DFT results

[BLYP] CaSiN2 in Pna21, substitutional C impurity at the N site (C_N) (site 1 of 2), site fraction 1/16: net spin magnetization integrated over the cell = 1 μB, maximum local spin moment = 0.631 μB
[GGA-PBEsol] Ru5Ir4 in I4/mmm, (100)-oriented surface, 12.1 Å thin film: vacuum work function = 4.60 eV
[PET-OMat-S (machine-learned potential)] Hf5Fe4Al in P4/mmm: volume per atom = 16.1 Å³/atom
[r²SCAN] BaTi4O6 in P4/mmm, substitutional Bi impurity at the Ti site (Bi_Ti) (4-fold site), site fraction 1/12: DOS near EF (about ±0.4 eV) = 0.398 states/eV per atom